First-principles data

gaseous GeCl4(PMe3), name: tetrachloro(trimethylphosphine)germanium by binary-encounter-Bethe (BEB) theory on Hartree-Fock orbitals with an ωB97M-V threshold (remark: not checked against measurements) -> maximum total EI cross section 26.6 Å², electron impact energy at maximum σ_ion 70 eV
fluorite calcium fluoride, tantalum at an interstitial site (Ta_i) by DD-RSH-CAM (remark: this charge state isn't settled) -> nearest-neighbor Ta-F distance (charge state -1) 2.16 Å
P21/c monoclinic phase of ZrO2 with Y dopants on 3.12% of cation sites and V co-dopants on 3.12%, zero stress, one Zr30YVO64 special quasirandom structure (SQS) by hybrid DFT (HSE06) (remark: not checked against measurements) -> calculated band-gap energy (counting any defect levels) 3.45 eV
rock-salt nickel hydride by RPBE + Boltzmann transport with electron-phonon scattering (remark: the same calculation in r2SCAN missed its lab check) -> phonon-limited electrical resistivity at 295 K 5.87 μΩ-cm, carrier mean free path of the electrons at 295 K, as the ρλ product over the electron-phonon resistivity 12.4 nm
Li2PdSb (F-43m), r2SCAN structure by DFT (PBEsol) -> product of bulk resistivity and electron mean free path, ρ₀λ, for constant mean free path 11.7 ×10⁻¹⁶ Ω m²
monoclinic HfO2 (P21/c), Ru on Hf's site, net spin 1 μB at charge -3 and 0 μB at charge -4, in a metastable form at charge -3 by hybrid DFT (HSE06) (remark: one charge is never the lowest (negative U); a lower electronic state was found; such energies were too low in their lab check) -> vertical electron photoionization energy of the defect in charge state -4 2.63 eV
Ba-doped tetragonal (P42/nmc) HfO2 with Ba on 9.38% of cation sites and compensating vacancies on 4.69% of O sites, zero stress, one Hf29Ba3O61 special quasirandom structure (SQS) by DFT (r2SCAN) (remark: the same calculation in r2SCAN+rVV10 missed its lab check; a more distorted form of the stress-free polar phase is lower; the tetragonal cell is distorted, and is tetragonal only on average) -> energy relative to the polar orthorhombic Pca2_1 phase -67.7 meV per formula unit
a-Si3N4 with an areal density of 4.3 per nm² for NH2 and 4.3 per nm² for NH, methylsilane adsorbed, 1.16 nm² periodic slab, gas held at 10 Pa by transition-state theory on HSE06-D3(BJ)//r2SCAN+rVV10 (remark: not checked against measurements; one patch of a glass that a learned potential made; the slab has a lower form) -> common logarithm of the fraction of sites occupied by the intact molecule at equilibrium at 250 °C, disregarding reactions -7.3